conversion of surface-bound Al(CH3)3Cl and Rh(PF3)2 into surface-bound Rh(CH3)(PF3)2 and Al(CH3)2Cl on Rh(100) by r2SCAN+rVV10//rev-vdW-DF2 (remark: the same calculation in rev-vdW-DF2 missed its lab check; a ligand is bound by another atom than usual; only an estimate, as no saddle converged) → ETS − EIS, with the reactants adsorbed separately as the initial state 0.58 eV
reaction Ru(CH2CHCH2)2(cod)* + O* → Ru(CH2CHCH2)(CH2CHCH)(cod)* + OH* on Ru(0001) precovered with 7.5 O per nm², 1.59 nm² cell, cod: 1,5-cyclooctadiene by rev-vdW-DF2 (remark: this method missed its lab check on clean surfaces' barriers) → ETS − EIS, with the reactants adsorbed separately as the initial state 1.39 eV